Calculated properties

## WZn2SrN4 [#121], holes in the valence band
HSE06 with spin–orbit coupling results
Seebeck coefficient at 600 K and a carrier concentration of 1e+18 cm⁻³: 736 μV K⁻¹
Seebeck coefficient at 600 K and a carrier concentration of 1e+19 cm⁻³: 539 μV K⁻¹
Seebeck coefficient at 600 K and a carrier concentration of 1e+20 cm⁻³: 346 μV K⁻¹
Seebeck coefficient at 600 K and a carrier concentration of 1e+21 cm⁻³: 186 μV K⁻¹

## MgZrS3O12 [#161], holes in the valence band
r2SCAN with spin–orbit coupling results
remark: The holes are so heavy that they may hop rather than move in bands, which the calculation assumes
Seebeck coefficient at 600 K and a carrier concentration of 1e+18 cm⁻³: 796 μV K⁻¹
Seebeck coefficient at 600 K and a carrier concentration of 1e+19 cm⁻³: 598 μV K⁻¹
Seebeck coefficient at 600 K and a carrier concentration of 1e+20 cm⁻³: 400 μV K⁻¹
Seebeck coefficient at 600 K and a carrier concentration of 1e+21 cm⁻³: 208 μV K⁻¹

## zinc molybdenum oxide (ZnMoO4) [#15], holes in the valence band
r2SCAN with spin–orbit coupling results
Seebeck coefficient at 600 K and a carrier concentration of 1e+18 cm⁻³: 772 μV K⁻¹
Seebeck coefficient at 600 K and a carrier concentration of 1e+19 cm⁻³: 574 μV K⁻¹
Seebeck coefficient at 600 K and a carrier concentration of 1e+20 cm⁻³: 377 μV K⁻¹
Seebeck coefficient at 600 K and a carrier concentration of 1e+21 cm⁻³: 197 μV K⁻¹

## CaTe2O5 [P21/c], electrons
r2SCAN with spin–orbit coupling results
Seebeck coefficient at 600 K and a carrier concentration of 1e+18 cm⁻³: -604 μV K⁻¹
Seebeck coefficient at 600 K and a carrier concentration of 1e+19 cm⁻³: -407 μV K⁻¹
Seebeck coefficient at 600 K and a carrier concentration of 1e+20 cm⁻³: -219 μV K⁻¹
Seebeck coefficient at 600 K and a carrier concentration of 1e+21 cm⁻³: -80 μV K⁻¹